| Formula | System | Theory | Remark | Result |
|---|---|---|---|---|
| reaction Rh(hfac)(CO)2* → Rh(hfac)(CO)* + CO* on Rh(211) precovered with 5.6 NH per nm² | 1.78 nm² cell, hfac: hexafluoroacetylacetonate | rev-vdW-DF2 | - | TS Rh···C distance (bond cleavage) 2.67 Å; rigid-slab imaginary frequency at the first-order saddle point, given as a positive number 120 1/cm; net Bader charge of the adsorbate at the transition state -0.73 e; zero-point energy correction to the forward activation energy 0.04 eV |
| (101)-oriented alpha-cristobalite SiO2 with a silanol number of 4.9 OH/nm2 (all single silanols) | reaction O-Ta(NtBu)(NMe2)2* + H2O → O-Ta(NtBu)(NMe2)(OH)* + HNMe2 (co-reactant's ligand exchange; following O-H* + Ta(NtBu)(NMe2)3 → O-Ta(NtBu)(NMe2)2* + HNMe2; the grafted Ta is bonded to one O of the surface), 1.63 nm² supercell | r2SCAN+rVV10 | - | post-step minus pre-step surface dipole moment per cell (outward positive, any released gas excluded) -0.11 e Å |
| amorphous In-Ga-Zn oxide (In:Ga:Zn = 2:1:2) | Ga atom (bonded to 4 O; 3.65 Å from the defect) at interstitial H (charge -1; as H on metal; nearest metals Ga at 1.7 Å, In at 1.8 Å, Zn at 3.0 Å, In at 3.0 Å and Zn at 3.1 Å) | LAK on r2SCAN geometries | such values missed their lab check; a learned potential made the glass; usually not the lowest form at this charge; includes a lasting rearrangement of the glass | nuclear quadrupole coupling constant C_Q of ⁷¹Ga -4.8 MHz |
| defect complex of an oxygen vacancy and an added fluorine atom near the a-HfO2/a-Al2O3 heterointerface | depth in a-HfO2 = 0.9 Å, relative to interface 1 | hybrid DFT (HSE06) | one site in one model; a nearby site is lower; a lower state of another sort isn't counted; not checked against measurements | E_bind of F (isolated-atom reference, positive = stable against loss of the atom), same charge +1 with and without the atom 7.11 eV |
| SiH3N(CH3)2* splitting into N(CH3)2* and SiH3* on the (111) facet of C54-TiSi2, Si-terminated, with 17.6 Ti per nm² preadsorbed | surface cell area 1.36 nm² | harmonic transition-state theory on r2SCAN+rVV10//rev-vdW-DF2 | the same calculation in rev-vdW-DF2 missed its lab check on clean surfaces' barriers; the program warned about an electronic state; an adsorbed state may be short-lived; it may split as it lands; may be too fast, as any rise to the separated fragments isn't counted | log₁₀ of the forward rate constant kf (s⁻¹) at 200 °C 11.1; log₁₀ of the forward rate constant kf (s⁻¹) at 300 °C 11.5; log₁₀ of the forward rate constant kf (s⁻¹) at 400 °C 11.7 |
| polar orthorhombic (Pca21) HfO2 with Sn on 6.25% of the cation sites | clamped to the polar phase's (001) plane at +2% biaxial strain, in its own lowest orientation, one quasi-random Hf30Sn2O64 cell | HSE06 on r2SCAN+rVV10 geometries | not checked against measurements | total energy difference with respect to the Pca2_1 ferroelectric film -10.9 meV per formula unit |
| HBr-mediated Hf–O bond scission in the HfO2 model cluster Hf(OH)3-OHf(OH)3 in water | microsolvated by 3 additional H2O, c(preassociated etchant) = 1 mol/L, entering ligand first adds to the metal center | PBE0-D3(BJ)/SMD//B3LYP-D4 | this method missed its lab check; includes the metal's uptake of water; the metal may hold too few waters; forms with a further bridge, which can be much lower, were left out | Gibbs free energy change at 25 °C from the separated reactants to transition state 1 (Hf-Br bond-forming step) -67.8 kJ mol⁻¹ |
| Si replacing Ni at the coincidence-site interface joining the (110) face of NiAl to the (110) face of body-centred cubic Ta | most strongly compressed Ni site, area per solute 0.70 nm², surface cells matched 2:3, θ = 0°, ε(Ta) = 0.1% and 0.1% | DFT (r2SCAN) | not checked against measurements; an idealized interface, with no sites tried inside the Ta; a lower, rearranged form isn't counted | E_seg relative to a substitutional site in bulk NiAl (negative if bound) 0.02 eV |